First-principles data

Task: estimate the optB86b-vdW on r2SCAN geometries result for an interstitial Au atom in TiAlN2 (I4_1/amd) (atomically ordered alloy) (remark: not checked against measurements).
Answer: solution energy (against bulk Au) 11.61 eV

Task: estimate the optB86b-vdW on r2SCAN geometries result for Zn on Si's site in NiSi (Pnma) (rich limits set by the pure elements or spontaneous vacancies, ignoring other compounds) (remark: not checked against measurements).
Answer: solution energy (Ni-rich, Zn from bulk Zn) -0.51 eV and solution energy (Si-rich, Zn from bulk Zn) 0.47 eV

Task: estimate the PBEsol on r2SCAN geometries result for Co_i in amorphous Si2N2O (in the 0 charge state, mean over the most stable site of each cell) (remark: not checked against measurements; a learned potential made the glass; the guest binds to a flaw of the glass in some cells; the glass settled further in some cells; this method may prefer other sites).
Answer: solution energy (against bulk Co) 2.24 eV and solution energy (against a free Co atom) -3.58 eV

Q: What does RPBE on r2SCAN geometries give for Co on Ta's site in Ta (P42/mnm) (the lowest of the inequivalent sites) (remark: not checked against measurements)?
A: The solution energy (against bulk Co) is -0.28 eV.

Q: What does r2SCAN+rVV10 on r2SCAN geometries give for an added La atom in a-SiN:H (H content 20 at.%) (charge +1, Fermi level at the gap centre, ⟨lowest-energy site⟩ averaged over the simulation cells) (remark: not checked against measurements; the glass is a bond-switching model; the guest binds to a flaw of the glass in some cells)?
A: The solution energy (against bulk La) is -3.48 eV and the solution energy (against a free La atom) is -7.70 eV.

Task: estimate the r2SCAN on r2SCAN+rVV10 geometries result for one H2O molecule in low-k organosilicate glass (SiCOH) with a 1:3 CH3:Si ratio (Si30C10O55H30 supercell) (min.-energy site, 1 cell, d(center–nearest atom) = 2.68 Å in pristine glass, min. contact d(H···O) = 2.14 Å) (remark: not checked against measurements; the glass is a bond-switching model).
Answer: solution energy (from the free gas, negative if bound) -0.34 eV

Q: What does DD-PBE0 on r2SCAN geometries give for an isolated Al atom dissolved interstitially in a-C:H (H atomic fraction 36%) (charge +1, Fermi level at the gap centre, ⟨lowest-energy site⟩ averaged over the simulation cells) (remark: not checked against measurements; the glass is a bond-switching model; the glass settled further in some cells; charge or spin leaves the guest in some cells; an electronic state is unsure)?
A: The solution energy (against a free Al atom) is -1.19 eV.

Q: What does r2SCAN give for Mo-site Si in dimolybdenum nitride (I4_1/amd) (remark: not checked against measurements; the host's order may not be its lowest; the perfect host can distort, which makes this less sure; may not be converged with the cell's size)?
A: The solution energy (against bulk Si and bulk Mo) is 0.55 eV.